Computed values

With transition-state theory with Eckart tunneling on ωB97M-V//ωB97X-D3(BJ), we obtain for the gas-phase protolysis IrCl3 + H2O2 → Ir(OOH)Cl2 + HCl (remark: this method missed its lab check on rates; overstated, as the saddle lies below the reactants; strong spin-orbit coupling is left out) a log10 of the reaction efficiency k/k_coll at 100 °C in the high-pressure limit of -2.1, a log10 of the reaction efficiency k/k_coll at 200 °C in the high-pressure limit of -2.6, a log10 of the reaction efficiency k/k_coll at 300 °C in the high-pressure limit of -2.9 and a log10 of the reaction efficiency k/k_coll at 400 °C in the high-pressure limit of -3.2.